DFT results

Ca4BiSeSI (No. 119) / MS-PBEl / atomic volume 30.7 Å3/atom
rubidium dibromoiodide (No. 166) / PBEsol (remark: without LO-TO splitting) / top zone-centre optical mode 163 cm⁻¹
Ti3MgC (No. 221), lattice fixed to that of Ti3AlC / r2SCAN / N(E) within ~0.2 eV of E_F 0.518 states/eV per atom
HfTaNi4Si4 (No. 65), at 5 GPa / HSE06 / atomic volume 12.7 Å3/atom
LiAlSe2 (R-3m) / PBEsol / polarization-averaged long-wavelength refractive index 2.700 / optical birefringence (extraordinary minus ordinary) -0.257
molybdenum diphosphide (No. 12), (001) plane strained biaxially by +1.5% / PET-OMat-S (machine-learned potential) (remark: without LO-TO splitting) / top zone-centre optical mode 439 cm⁻¹
PtPdZn (I4mm) / PBEsol / heat of formation -0.42 eV/atom
ordered Rb0.5K0.5CdAs (No. 99) / HSE06 / computed lowest direct bandgap 0.860 eV
ordered Mg0.2Zn0.8S0.2Se0.8 (No. 160), at 3 GPa / LDA / atomic volume 20.9 Å3/atom
Lu2BiAsO8 (C2), -1.2% biaxial strain in the (001) plane / HSE06 / computed lowest direct bandgap 3.195 eV
Au2Sn (No. 129) / MACE-MPA-0 (machine-learned potential) / heat of formation -0.11 eV/atom
HfWSi (Ima2) / PBEsol (remark: without LO-TO splitting) / top zone-centre optical mode 423 cm⁻¹
Mg3AuCu2 (No. 164) / AM05 / heat of formation -0.22 eV/atom
ordered PdGe0.5Si0.5 (No. 225) / MACE-MPA-0 (machine-learned potential) / incompressibility 127 GPa
silicon (No. 11) / PBEsol / lowest zone-centre optic mode frequency (negative when imaginary) 55.13 cm⁻¹
CsKBrI (R3m), +1% uniaxial strain along [0001] / PBEsol / computed lowest direct bandgap 3.790 eV